Simulation summary

HfN in Fm-3m, Zn diffusion via vacancies, replacing nitrogen, with a nitrogen-site vacancy as its partner by r²SCAN (remark: this method missed its lab check) → activation energy for diffusion with a frozen-in vacancy concentration 3.25 eV